Relaxed structures from a DFT study of Zn on Hf's site near the interface of amorphous HfO2 on amorphous InGa3Zn2O8

They can include metastable forms and reference structures, such as a clean host or a free molecule. Learned potentials proposed many of the starting structures, and made any amorphous part.

A periodic cell (Ga60Hf79In20O320Zn41, charge -2), relaxed in HSE06:
520
Lattice="11 11 0 -11 11 0 0 0 25.96" pbc="T T T"
O -4.772 8.441 0.011
Ga 0.864 4.846 0.131
Ga 0.85 15.866 0.149
O 5.951 8.748 0.288
O 0.665 1.358 0.404
O 0.646 12.342 0.406
Ga 1.794 9.355 0.533
Ga -9.213 9.391 0.558
O 4.208 11.059 0.6
O -6.708 10.994 0.671
O 4.482 16.759 0.715
O 4.524 5.368 0.828
O -0.714 5.851 0.92
O 0.377 8.171 0.929
O 3.365 8.428 0.854
O -7.596 8.462 0.9
O -0.715 16.869 0.913
O 0.395 19.186 0.878
Zn -6.225 12.918 0.97
Zn 4.785 12.895 0.955
In -1.22 2.443 1.112
In -1.223 13.433 1.111
O 7.861 9.902 1.283
O -3.255 9.962 1.278
O 1.819 5.498 1.62
O 1.808 16.532 1.64
O -3.835 5.85 1.68
Zn 7.064 7.912 1.745
Zn -3.682 11.836 1.687
Zn 7.385 11.793 1.712
O -3.812 16.825 1.732
Zn -3.952 7.962 1.751
Ga 4.666 9.619 1.769
In -1.142 20.762 1.843
In -1.196 9.757 1.856
O -9.921 10.399 1.973
O 1.111 10.361 1.985
Zn 5.655 15.611 2.028
Ga -6.507 9.773 2.092
Ga 1.442 12.277 2.141
O 6.163 13.69 2.122
Zn -5.271 15.484 2.138
In 3.557 6.705 2.218
Ga -9.572 12.31 2.155
O -7.822 13.035 2.202
O 3.171 13.042 2.176
O -4.743 13.548 2.18
Ga 0.56 6.771 2.267
Ga 0.475 17.779 2.25
O 0.602 3.029 2.407
O -2.053 7.738 2.352
O 0.615 14.014 2.401
In 3.431 17.773 2.429
O -1.983 18.723 2.397
O -2.077 3.76 2.526
Ga -2.1 5.655 2.504
O -1.614 11.842 2.458
O 9.382 11.858 2.476
O -2.067 14.721 2.567
Ga -2.111 16.617 2.563
Zn 2.651 3.868 2.701
Zn 2.615 14.838 2.698
O 5.239 7.936 2.838
O -5.812 8.059 2.851
O 5.91 11.042 2.868
O -5.216 11.008 2.985
O 1.835 7.787 3.112
O 1.699 18.852 3.13
O 3.567 10.089 3.325
O 4.234 4.898 3.436
O 4.2 15.943 3.363
O -0.394 5.811 3.53
O -7.647 10.154 3.497
Zn 7.499 13.971 3.522
O -0.388 16.765 3.537
Ga 1.8 9.598 3.64
Zn 4.139 11.943 3.592
Zn -3.389 13.825 3.648
Ga -9.479 9.654 3.745
Zn -6.919 12.005 3.699
Ga 0.158 4.081 3.884
Ga 0.156 15.046 3.882
O -0.882 9.63 4.009
O -0.7 20.625 3.993
O 1.224 11.72 4.076
O -9.823 11.752 4.105
O -2.808 6.011 4.303
Ga 6.741 10.601 4.424
O -2.767 17.009 4.354
In -2.028 7.939 4.504
Ga -4.245 10.625 4.471
In -0.882 11.74 4.481
In 10.087 11.792 4.504
In -2.004 18.962 4.513
O 1.881 4.263 4.583
O 1.894 15.244 4.584
Ga -5.613 7.85 4.706
Ga 5.361 7.798 4.68
O 7.035 8.836 4.689
O -3.97 8.852 4.715
O -2.966 11.948 4.931
O 3.453 17.904 4.901
O -0.754 2.967 5.034
O 3.482 6.896 4.964
O 8.048 11.861 4.971
O -0.739 13.922 5.031
O -4.361 14.537 5.111
O 6.641 14.536 5.097
Ga 3.443 5.062 5.165
O 3.747 12.898 5.193
Ga 3.45 16.055 5.153
O -7.288 12.923 5.293
O 1.649 9.288 5.502
Ga -3.786 5.176 5.559
Ga -3.782 16.173 5.575
O 1.603 20.291 5.6
O -5.121 6.41 5.71
O 5.91 6.418 5.739
O 5.855 11.203 5.935
O -5.112 11.219 5.983
In -9.082 12.254 6.023
In 1.951 12.28 5.967
Zn 5.081 13.87 6.119
Ga 2.755 8.023 6.166
Zn -5.921 13.907 6.162
Ga 2.746 19.021 6.153
O -1.274 7.886 6.448
O -6.444 8.68 6.359
O 4.562 8.682 6.371
O -0.189 11.31 6.543
O -1.287 18.896 6.465
O -0.195 0.325 6.581
Zn 0.008 9.326 6.561
Ga 7.416 12.043 6.738
Zn -0.007 20.324 6.684
Ga -0.539 3.398 6.797
O 4.064 4.506 6.846
Ga -3.536 12.099 6.753
Ga -0.543 14.363 6.795
O 4.075 15.489 6.815
Ga -6.257 10.374 7.105
Ga 4.733 10.372 7.093
O 1.065 2.643 7.319
O -0.453 5.142 7.295
O -3.055 5.182 7.277
O 1.077 13.624 7.298
O -0.458 16.11 7.296
O -3.053 16.172 7.301
Zn -5.341 7.229 7.404
Zn 5.653 7.252 7.409
O -7.969 10.999 7.396
O 3.019 11.009 7.367
O -1.889 2.34 7.589
Ga -1.865 6.599 7.612
O -4.672 13.305 7.578
O -1.901 13.297 7.577
O 6.323 13.29 7.554
Ga -1.874 17.592 7.618
O 2.012 7.456 7.739
O 2.04 18.4 7.723
O -2.7 10.743 7.782
O 8.297 10.759 7.809
O -3.604 7.636 8.229
O 7.396 7.638 8.245
Ga -1.074 11.589 8.19
Ga 9.896 11.665 8.196
Zn 0.924 5.893 8.29
Zn 0.924 16.864 8.282
O 0.387 9.814 8.641
O -5.233 10.379 8.616
O 5.77 10.397 8.597
In -3.307 3.585 8.663
In -3.302 14.585 8.682
Ga 4.223 15.651 8.746
O 0.422 20.776 8.669
Ga 4.222 4.661 8.76
Ga -3.559 9.403 8.848
O -6.458 6.635 8.878
O 4.54 6.653 8.891
Ga 7.443 9.407 8.858
Ga -8.798 10.327 8.902
Ga 2.185 10.337 8.872
Zn 1.784 2.65 9.026
Zn 1.78 13.642 9.014
O -0.805 6.887 9.216
Zn -5.528 12.527 9.183
Zn 5.475 12.523 9.175
O -7.225 13.874 9.173
O 3.775 13.868 9.155
O -0.802 17.873 9.213
Ga 2.85 7.39 9.456
O 6.021 15.622 9.546
Ga 2.847 18.369 9.454
O 2.367 5.465 9.607
O -7.551 9.158 9.593
O 3.443 9.184 9.578
O -4.982 15.627 9.566
O 2.368 16.45 9.606
Ga -0.277 8.685 9.992
O -9.046 11.769 9.973
O 1.954 11.769 9.961
O -1.101 11.972 10.021
O 9.902 11.979 10.034
Ga -0.272 19.672 10.012
O -2.056 9.305 10.121
O 8.953 9.301 10.13
O -3.825 13.049 10.102
O 7.178 13.049 10.09
In -4.678 6.629 10.178
In 6.324 6.636 10.179
O -2.132 4.15 10.442
O -4.576 8.819 10.48
O 6.424 8.836 10.48
O -2.134 15.147 10.455
O 1.332 7.832 10.602
O 1.333 18.808 10.614
Ga -1.447 5.857 10.68
Ga -6.134 9.877 10.668
Ga 4.858 9.885 10.665
Ga -1.449 16.856 10.682
O 1.126 3.144 10.764
O -6.175 11.697 10.774
O 4.832 11.704 10.776
O 1.119 14.14 10.751
Ga -2.686 11.931 11.012
Ga 8.31 11.937 11.016
Zn -10.517 11.436 11.132
Zn 0.481 11.441 11.121
O -2.86 6.842 11.167
In -7.685 12.993 11.211
In 3.312 12.989 11.201
O -2.858 17.846 11.171
Ga 1.844 4.804 11.406
Ga 1.838 15.792 11.407
Zn -3.761 14.471 11.569
Zn 7.248 14.477 11.556
O 3.53 4.013 11.715
O -0.026 5.32 11.696
Ga -3.049 8.797 11.673
Ga 7.954 8.801 11.677
O 3.527 15.005 11.709
O -0.03 16.316 11.699
O -5.912 6.659 11.859
O 5.101 6.661 11.869
O 0.087 9.599 11.85
O 0.095 20.593 11.859
In -0.712 3.145 12.044
In -0.719 14.147 12.045
O -3.301 10.678 12.202
O 7.702 10.683 12.208
O -6.472 9.37 12.385
O 4.521 9.365 12.377
Ga 4.731 5.052 12.539
Ga 1.128 8.034 12.491
O -2.635 13.094 12.502
O 8.368 13.102 12.501
Ga 4.723 16.05 12.53
Ga 1.132 19.024 12.5
O -0.005 1.288 12.816
O 2.107 6.319 12.823
O -0.014 12.288 12.803
O 2.107 17.309 12.832
O -8.182 11.946 12.927
O 2.809 11.944 12.917
O -4.776 15.103 12.989
O 6.227 15.112 12.97
Zn -5.306 8.048 13.183
Zn 5.697 8.055 13.185
O 1.274 3.713 13.349
O 1.267 14.706 13.335
O -0.407 7.402 13.409
O -3.399 8.232 13.36
O 7.604 8.239 13.364
O -0.408 18.395 13.416
Zn -0.611 10.422 13.46
Zn 10.394 10.417 13.469
Zn -7.544 10.215 13.626
Zn 3.456 10.219 13.617
O -1.289 4.199 13.818
O -1.295 15.195 13.828
Hf 0.257 5.519 13.879
Hf 0.252 16.511 13.882
O 2.107 8.616 14.048
Hf 1.567 1.932 14.112
Hf -3.585 11.798 14.088
Hf 7.42 11.796 14.094
Hf 1.554 12.923 14.105
O 2.108 19.609 14.057
O 4.309 5.246 14.384
O 4.308 16.24 14.377
Zn -2.079 7.455 14.533
Zn -2.082 18.453 14.539
Hf 3.181 6.928 14.711
O -2.065 10.687 14.721
O 8.936 10.682 14.729
O -5.271 13.02 14.727
O 5.731 13.024 14.713
Hf 3.177 17.919 14.717
O -6.079 7.93 14.964
O 4.925 7.937 14.964
Hf 5.754 15.016 15.045
O -10.457 10.801 15.062
O 0.552 10.827 15.05
Hf -5.258 15.011 15.065
O -4.87 10.608 15.262
O 6.133 10.612 15.268
O -2.539 13.128 15.336
O 8.474 13.128 15.339
O 1.664 5.686 15.372
O 1.659 16.673 15.377
O -7.701 10.572 15.523
O 3.311 10.571 15.514
O -7.97 13.431 15.504
O 3.012 13.425 15.495
O -3.657 5.05 15.596
O -0.916 5.942 15.62
O -3.662 16.035 15.609
O -0.923 16.937 15.625
O 0.372 13.233 15.742
O 0.396 2.201 15.759
Hf -1.848 4.08 15.822
Hf -1.854 15.071 15.834
Hf 1.574 9.46 16.148
Hf 9.947 11.847 16.112
Hf -1.058 11.859 16.101
Hf -6.393 11.969 16.125
Hf 4.598 11.985 16.111
O -3.038 7.891 16.157
Hf -9.426 9.456 16.162
O -3.046 18.884 16.164
Hf -4.834 8.852 16.43
Hf 6.158 8.852 16.436
O 2.715 7.687 16.598
O 2.706 18.679 16.602
O 0 8.112 16.708
O -0.008 19.107 16.714
O 5.41 14.948 17.025
O -0.036 4.117 17.067
Hf 0.688 6.204 17.098
O -5.59 14.958 17.053
O -0.044 15.127 17.085
Hf 0.672 17.201 17.093
Hf 1.832 2.99 17.158
Hf 1.818 13.993 17.151
O -0.906 10.39 17.485
O 10.104 10.377 17.499
O -5.511 7.182 17.554
O 5.484 7.172 17.559
O -5.041 12.208 17.606
O 5.942 12.203 17.601
O -2.55 4.269 17.726
O -2.551 15.29 17.747
Hf -4.142 5.615 17.811
Hf -1.866 8.493 17.75
Hf -4.156 16.608 17.838
Hf -1.875 19.488 17.754
O -1.468 1.829 17.884
O -6.068 9.712 17.89
O -3.519 9.682 17.904
O 4.933 9.694 17.916
O 7.481 9.689 17.898
O -8.847 10.092 17.896
O 2.131 10.123 17.867
O -7.495 12.875 17.884
O -1.47 12.858 17.865
O 3.493 12.884 17.875
O 2.176 4.83 18.014
O 2.17 15.834 18.013
Hf -7.317 8.084 18.439
Hf 3.681 8.057 18.452
O 1.046 12.765 18.534
O 1.065 1.772 18.551
O -2.759 6.84 18.684
O -2.774 17.853 18.714
Hf -5.723 13.825 18.818
Hf 5.27 13.834 18.798
Hf -0.932 3.644 18.917
O -0.249 5.757 18.916
Hf -0.942 14.673 18.935
O -0.256 16.782 18.93
O 1.655 7.503 18.976
O 1.657 18.525 18.999
Hf -4.579 10.946 19.219
Hf 6.4 10.938 19.212
Hf -0.913 11.44 19.231
Hf 10.067 11.408 19.256
Hf -8.308 11.5 19.322
Hf 2.673 11.493 19.309
O 6.099 15.746 19.424
O -0.87 8.428 19.544
O -4.877 15.723 19.459
O -0.874 19.441 19.552
O 3.826 6.427 19.68
O 3.831 17.444 19.654
O -4.075 13.088 19.796
O 6.909 13.094 19.791
Hf 1.776 5.624 19.943
Hf 1.769 16.63 19.925
O -6.357 11.927 19.959
O 4.625 11.942 19.955
O -7.719 9.427 20.084
O 3.232 9.425 20.064
O -2.615 10.807 20.104
O 8.352 10.805 20.11
O -10.22 10.791 20.181
O 0.77 10.788 20.17
O 0.745 3.885 20.316
O -2.122 4.52 20.292
O 0.741 14.898 20.319
O -2.107 15.551 20.347
O -1.104 2.067 20.44
O -1.107 13.087 20.431
O 4.189 14.456 20.423
Hf -1.533 6.506 20.46
Hf 0.96 8.768 20.52
O -6.792 14.439 20.456
Hf -1.569 17.54 20.497
Hf 0.954 19.778 20.519
O -4.844 9.757 20.913
O 6.13 9.769 20.915
O -8.609 12.595 21.127
O 2.364 12.613 21.099
Hf 4.719 5.324 21.245
Hf 4.724 16.34 21.181
O 0.407 6.785 21.265
O -2.935 7.698 21.326
Hf -3.455 14.306 21.28
Hf 7.56 14.291 21.273
O 0.39 17.801 21.282
O -2.965 18.713 21.368
Hf 0.581 2.26 21.52
Hf 0.567 13.273 21.528
O 2.648 16.621 21.74
O 2.649 5.596 21.767
Hf -2.876 9.643 21.8
Hf 8.055 9.657 21.819
Hf -6.614 9.077 21.863
Hf 4.359 9.067 21.878
O -0.702 9.447 21.945
O -0.764 20.478 21.921
O -4.381 4.942 21.976
O -5.721 7.201 21.996
O 5.274 7.198 21.994
Hf 4.195 13.029 22
O -4.377 15.943 22.017
O 2.269 8.44 22.119
Hf -6.794 13.057 22.058
O 2.277 19.455 22.127
O -1.89 5.743 22.512
O -6.73 10.982 22.533
O 4.235 11.02 22.478
O -4.774 13.162 22.506
O 6.207 13.184 22.502
O -1.903 16.807 22.621
O -2.31 2.799 22.88
O -2.304 13.821 22.875
O -6.752 14.988 22.933
O 4.223 15.004 22.885
Hf -3.781 6.711 22.952
Hf -3.842 17.729 23.04
O 0.489 3.452 23.103
Hf 1.67 6.782 23.127
O 0.506 14.463 23.116
Hf 1.619 17.793 23.077
O 0.422 0.938 23.228
O 0.412 11.947 23.225
O -3.871 8.755 23.442
O 7.074 8.775 23.492
O -2.311 10.744 23.474
O 8.629 10.784 23.475
Hf -0.371 21.164 23.721
Hf -1.312 4.33 23.804
Hf -0.302 10.139 23.756
Hf -1.317 15.319 23.814
O 4.231 9.002 23.912
O 0.379 8.208 24.023
O -6.755 8.93 24.005
O -7.838 12.689 24.005
O 3.154 12.733 23.983
O 0.351 19.23 23.97
Hf 7.104 13.217 24.396
Hf -3.928 13.257 24.426
O 3.079 17.371 24.406
O 0.266 5.787 24.477
O -5.228 5.994 24.461
O 5.769 6.042 24.495
O 3.056 6.382 24.476
Hf 3.919 10.85 24.53
O 0.277 16.805 24.485
Hf -7.056 10.868 24.566
Hf 1.29 2.176 24.672
O -4.899 11.327 24.706
O 6.093 11.35 24.705
Hf 1.279 13.159 24.674
O -2.598 6.768 24.765
Hf 4.126 15.496 24.769
Hf 4.158 4.651 24.861
O 1.857 10.335 24.94
O -2.689 17.911 24.896
O -2.975 3.997 24.951
O -9.06 10.326 24.973
O -2.98 15.04 24.965
Hf -3.489 9.946 25.115
Zn 4.617 7.622 25.206
Hf 7.456 9.928 25.164
O 2.311 3.825 25.419
Hf -0.823 7.359 25.4
Hf -6.394 7.472 25.351
O -5.581 13.997 25.381
O 5.427 14.042 25.369
Hf -0.84 18.384 25.372
O -1.398 20.452 25.423
O -0.344 3.486 25.504
O -1.395 9.43 25.466
O -0.333 14.493 25.514
O 2.315 14.832 25.453
Zn -3.772 5.516 25.775
Zn -3.848 16.538 25.814
O -2.776 12.388 25.889
O 8.205 12.382 25.932
